Computed values

- Rb2PdBr4Cl2 in I4/mmm: r2SCAN+rVV10 electron mass (in the ab plane) 0.43 m_e, electron mass (along c) 0.87 m_e
- GeWF6 in R-3: r2SCAN+U volume 15.1 Å³ per atom
- PdPt2Sn4 in R-3m: DFT (r2SCAN) plasma frequency 6.21 eV, rms Fermi velocity 10.2 ×10⁵ m/s, resistivity times mean free path 13.2 ×10⁻¹⁶ Ω m², lowest plasma frequency 4.40 eV, highest plasma frequency 6.94 eV, resistivity times mean free path along best axis 10.6 ×10⁻¹⁶ Ω m²
- YSc3Ni2 in C2/m: DFT (r2SCAN) permittivity at 633 nm (ε1) -0.13, permittivity at 633 nm (ε2) 16
- Sc3Al2 in P42/mnm: DFT (r2SCAN) volume 21.2 Å³ per atom
- K2WO4 in C2/m: DFT (r2SCAN) mean electron effective mass 0.62 electron masses
- high-temperature germanium(IV) sulfide: r2SCAN+rVV10 mean Bader basin volume (Ge) 12.5 Å³, mean Bader basin volume (S) 31.8 Å³
- YTaRh2 in P4/mmm: DFT (r2SCAN) reflectance (450 nm) 47 %, reflectance (550 nm) 48 %, reflectance (633 nm) 50 %, reflectance (650 nm) 50 %